Formula, Symmetry, Theory, Lowest Γ-point phonon frequency excluding acoustic modes (imaginary reported as negative) [cm-1]
tetragonal intermetallic ThPd4Al8, I4/mmm, PET-OMat-S (machine-learned potential), 43.29